r2SCAN+rVV10 predicts that hexagonal Zr3Ta3NiGe2 (space group P-62m) has a N(E) within ~0.4 eV of EF of 0.555 states/eV per atom.
HSE gives Mg2Pb (space group Fm-3m) a N(E) within ~0.4 eV of EF of 0.065 states/eV per atom.
r²SCAN gives monoclinic Nb6Mo5Pt (space group C2/m) a N(E) within ~0.4 eV of EF of 0.561 states/eV per atom.
r2SCAN+rVV10 gives a Cr_Rh center in L12 VRh3 (substituted fraction x = 1/24) a N(E) within ~0.4 eV of EF of 0.680 states/eV per atom, a spin polarization around the Fermi energy of -5.52 %, a net spin magnetic moment per cell of 1.788 Bohr magnetons and a largest local spin magnetic moment μ_spin of 2.543 Bohr magnetons.
GGA-PBEsol gives a neutral V_Y center in trigonal YAuIn (space group P31m) (27-atom supercell) a N(E) within ~0.4 eV of EF of 0.498 states/eV per atom.
r²SCAN gives a Sc_Y center in tetragonal CaYRh4Ge4 (space group P4/mmm) (substituted fraction x = 1/4) a N(E) within ~0.4 eV of EF of 0.409 states/eV per atom.
HSE gives orthorhombic W3Mo3Al2 (space group Pmm2) a N(E) within ~0.4 eV of EF of 0.352 states/eV per atom, a shear modulus (VRH average) of 147.3 GPa, a VRH Young's modulus of 372.1 GPa, a Poisson's ratio from the Hill-averaged bulk and shear moduli of 0.263, a polycrystalline longitudinal sound velocity of 6.103 km/s and a polycrystalline transverse sound velocity of 3.462 km/s.
r²SCAN gives Se substituting for Te (6-fold site) in Nb3Te4 (space group P63/m) (1 in 16) a N(E) within ~0.4 eV of EF of 0.399 states/eV per atom.